First-principles data

Task: estimate the ωB97X-D3(BJ) result for gaseous Mo(iPrCp)2H2⁻ (doublet, anion of: dihydridobis(isopropylcyclopentadienyl)molybdenum) (remark: the ion is at best metastable).
Answer: shortest centre–ligand Mo–C bond distance 2.231 Å, max. central atom-ligand distance d(Mo-C) 2.573 Å, r(Mo-H) (center to ligand) 1.704 Å, H–Mo–H interatomic angle 73 °, smallest H-Mo-iPrCp angle 109 degrees and largest H-Mo-iPrCp angle 112 degrees

Q: What does ωB97X-D3(BJ) give for gaseous Mo(CO)5(CNMe) (name: pentacarbonyl(methyl isocyanide)molybdenum)?
A: The shortest centre–ligand Mo–C bond distance is 2.029 Å, the max. central atom-ligand distance d(Mo-C) is 2.130 Å, the smallest carbon–molybdenum–carbon angle is 90 ° and the widest C–Mo–C angle is 180 °.

Q: What does ωB97X-D3(BJ) give for gaseous Mo(C6H6)(CO)3 (name: (benzene)tricarbonylmolybdenum)?
A: The shortest centre–ligand Mo–C bond distance is 1.984 Å, the max. central atom-ligand distance d(Mo-C) is 2.323 Å, the C–Mo–C interatomic angle is 88 ° and the C-Mo-C6H6 angle is 127 degrees.

Task: estimate the ωB97X-D3(BJ) result for gaseous Mo(allyl)2⁺ (quartet, cation of: bis(allyl)molybdenum).
Answer: shortest centre–ligand Mo–C bond distance 2.172 Å, max. central atom-ligand distance d(Mo-C) 2.334 Å and allyl-Mo-allyl angle 153 degrees

Q: What does ωB97X-D3(BJ) give for gaseous MoEtCl⁻ (sextet, rearranged, anion of: chloro(ethyl)molybdenum)?
A: The closest Mo-C distance is 2.251 Å and the r(Mo-Cl) is 2.490 Å.

Task: estimate the PBE0-D3(BJ) result for gaseous [MoCp(CO)3]2.
Answer: d_min(Mo-C), central atom to ligand 1.953 Å, maximum centre–ligand Mo–C bond distance 2.384 Å, IAO net atomic charge on the central molybdenum atom 0.50 e, Bader charge of the central Mo atom 1.27 e and spacing between the two central atoms 3.190 Å

Task: estimate the ωB97X-D3(BJ) result for gaseous Mo(C2Me2)(CO)4⁺ (doublet, cation of: (2-butyne)tetracarbonylmolybdenum).
Answer: shortest centre–ligand Mo–C bond distance 2.063 Å, max. central atom-ligand distance d(Mo-C) 2.095 Å, smallest carbon–molybdenum–carbon angle 87 °, widest C–Mo–C angle 171 °, smallest C-Mo-C2Me2 angle 94 degrees and largest C-Mo-C2Me2 angle 127 degrees

Q: What does ωB97X-D3(BJ) give for gaseous Mo(iPrCp)2H (name: hydridobis(isopropylcyclopentadienyl)molybdenum)?
A: The shortest centre–ligand Mo–C bond distance is 2.221 Å, the max. central atom-ligand distance d(Mo-C) is 2.361 Å, the r(Mo-H) (center to ligand) is 1.674 Å, the H-Mo-iPrCp angle is 100 degrees and the iPrCp-Mo-iPrCp angle is 160 degrees.

Task: estimate the ωB97X-D3(BJ) result for gaseous Mo(CO)3(PH3)⁺ (doublet, cation of: tricarbonyl(phosphine)molybdenum).
Answer: shortest centre–ligand Mo–C bond distance 1.960 Å, max. central atom-ligand distance d(Mo-C) 2.097 Å, r(Mo-P) 2.521 Å, smallest carbon–molybdenum–carbon angle 81 °, widest C–Mo–C angle 96 ° and minimum bond angle θ(C–Mo–P) 87 °

Q: What does ωB97X-D3(BJ) give for gaseous MoCpCl(CO) (name: carbonylchloro(cyclopentadienyl)molybdenum)?
A: The shortest centre–ligand Mo–C bond distance is 1.985 Å, the max. central atom-ligand distance d(Mo-C) is 2.335 Å, the r(Mo-Cl) is 2.306 Å, the angle between the Mo–C and Mo–Cl bonds is 105 °, the C–Mo–Cp(centroid) angle is 114 ° and the Cl–Mo–Cp(centroid) angle is 141 °.

Q: What does ωB97X-D3(BJ) give for gaseous Mo(EtCp)(CO)(NO)⁺ (doublet, cation of: carbonyl(ethylcyclopentadienyl)(nitrosyl)molybdenum)?
A: The shortest centre–ligand Mo–C bond distance is 2.106 Å, the max. central atom-ligand distance d(Mo-C) is 2.321 Å, the r(Mo-N) is 1.799 Å, the C-Mo-EtCp angle is 124 degrees, the angle between the Mo–C and Mo–N bonds is 92 ° and the EtCp-Mo-N angle is 124 degrees.

Task: estimate the ωB97X-D3(BJ) result for gaseous Mo(MeCp)(CO) (name: carbonyl(methylcyclopentadienyl)molybdenum) (remark: a ground state's spin is unsure).
Answer: shortest centre–ligand Mo–C bond distance 1.933 Å, max. central atom-ligand distance d(Mo-C) 2.339 Å and C-Mo-MeCp angle 120 degrees

Q: What does ωB97X-D3(BJ) give for gaseous Mo(CO)4(PF3)⁺ (doublet, cation of: tetracarbonyl(trifluorophosphine)molybdenum)?
A: The shortest centre–ligand Mo–C bond distance is 2.010 Å, the max. central atom-ligand distance d(Mo-C) is 2.124 Å, the r(Mo-P) is 2.406 Å, the smallest carbon–molybdenum–carbon angle is 85 °, the widest C–Mo–C angle is 179 ° and the minimum bond angle θ(C–Mo–P) is 85 °.